First-principles data

the reaction NiCp(NO)* → Ni(Cp)* + NO* on Ni-terminated δ-Ni2Si(100) (axes b < a < c) precovered with 7.6 H per nm² (1.05 nm² cell) was studied in rev-vdW-DF2 (remark: the layer rearranges into a higher form than its reference, and a lower one may exist), where its nickel-nitrogen distance in the activated complex (bond being broken) equals 3.19 Å, its imaginary frequency of the transition state (magnitude, rigid slab) equals 45 cm^-1, its Q_ads^TS (Bader, net) equals -0.35 e and its ZPE correction to Ea,fwd equals -0.03 eV. Within rev-vdW-DF2//r2SCAN+rVV10, the etch step (*P)2(*PF)InF → the surface without it + InF(g) (InF leaving; once the site has reacted with 1 F2) on InP(110) at zero adsorbate coverage (surface area of 1.47 nm² per cell) (remark: not checked against measurements) is found to have a ΔE_rxn (to separated products) of 1.99 eV. Within LAK with a full core hole on r2SCAN geometries, an O atom (neighbours Ga at 1.87 Å (which has 4 O), Ga at 1.95 Å (4 O), Ga at 1.97 Å (5 O), In at 2.44 Å (6 O)) in indium gallium oxide (amorphous, 2 In per 1 Ga) (quenched structure 7, no defects, broadening of 1 eV, energy axis shifted so the ZnO peak matches experiment) (remark: not checked against measurements; a learned potential made the glass) is found to have an O K-edge XANES peak height (absolute cross section, peak 1 of 2) of 0.98 Mb and an O K-edge absorption cross section at the 2nd of 2 peaks of 1.17 Mb. AlP (F-43m) with Sn on 1.56% of the Al sites (3.8×10²⁰ cm⁻³) (periodic array of neutral dopants, at the undoped r2SCAN lattice, no spin-orbit coupling) was studied in LAK on r2SCAN geometries (remark: not checked against measurements), where its computed undoped host band gap equals 2.399 eV.